- ThIrAl in P-62m: DFT-r2SCAN intraband plasma frequency 3.10 eV, √⟨v_F²⟩ 3.88 ×10⁵ m/s, product of resistivity and mean free path 20.7 ×10⁻¹⁶ Ω m², ωp,min 2.62 eV, largest principal plasma frequency 3.88 eV, ρ × λ (best axis) 13.3 ×10⁻¹⁶ Ω m²
- Li3Tl3CrBr8 in C2/m: DFT-HSE06 magnitude of the largest Cr magnetic moment within atomic spheres 3.60 μ_B
- CaCl2·H2O in Pnma: r2SCAN+rVV10 shifted to the HSE06 gap refractive index for 589 nm light polarised parallel to the a-axis 1.72, refractive index nb at 589 nm 1.74, c-axis refractive index at 589 nm 1.74
- BiCoO3 in Pnma: r2SCAN+U mean Bader charge on bismuth atoms 1.99 e, mean Bader charge on cobalt atoms 1.70 e, mean Bader charge on oxygen atoms -1.23 e